Computed values

At the PBEsol ΔSCF on r²SCAN+rVV10 geometries level, a surface O atom (bonded to H and Si, and to Al of the adsorbate; donating an H bond to O; 0.9 Å below the adsorbate-free surface's top heavy atom) beside the adsorbed product of the step O-H* + AlMe2(OiPr) → O-AlMe(OiPr)* + CH4 on amorphous SiO2 with 4.1 OH per nm² (coverage 0.69 per nm²) (remark: its lab check passed, but had no case like this; one small patch, and a learned potential made the glass; the surface is metastable, as it has a lower form; the product may have lower forms) shows a core-level O 1s binding energy (from the vacuum level of the adsorbate-free surface, calibrated to one measured line) of 539.64 eV and a core-level O 1s binding-energy shift (relative to the substrate's own line) of 1.48 eV.

At the r²SCAN ΔSCF on r²SCAN+rVV10 geometries level, an O atom (bonded to Ru) of intact adsorbed RuO4 on bare hexagonal La2O3(0001) (coverage 0.83 per nm²) (remark: its lab check passed, but had no case like this; a little less sure, as it converged slowly) shows a core-level O 1s binding energy (from the vacuum level of the adsorbate-free surface, calibrated to one measured line) of 534.75 eV.

At the PBEsol ΔSCF on r²SCAN+rVV10 geometries level, an O atom (bonded to C and Si; one of 2 alike) of intact adsorbed Si(OEt)4 on fluorinated m-HfO2(-111) at a coverage of 18.3 F atoms nm⁻² (surface coverage 0.76 nm⁻²) (remark: its lab check passed, but had no case like this; the surface is metastable, as it has a lower form; a bond of the surface opens) shows a core-level O 1s binding energy (from the vacuum level of the adsorbate-free surface, calibrated to one measured line) of 539.21 eV and a core-level O 1s binding-energy shift (relative to the substrate's own line) of 1.38 eV.

According to PBEsol ΔSCF on r²SCAN+rVV10 geometries, a surface O atom (bonded to 2 Al, and to Ti of the adsorbate; level with the adsorbate-free surface's top heavy atom; one of 3 alike) beside the adsorbed product of the step O-H* + (O)2TiCl2* → (O)3TiCl* + HCl (earlier: TiCl4 binds at O-H and loses Cl as HCl, then the grafted group loses Cl as HCl to another O-H) on hydroxylated α-Al2O3(0001) slab carrying 15.3 bridging OH groups per square nanometer of surface (surface coverage 0.73 nm⁻²) (remark: its lab check passed, but had no case like this; the product may have lower forms) has a core-level O 1s binding energy (from the vacuum level of the adsorbate-free surface, calibrated to one measured line) of 534.55 eV and a core-level O 1s binding-energy shift (relative to the substrate's own line) of 0.21 eV.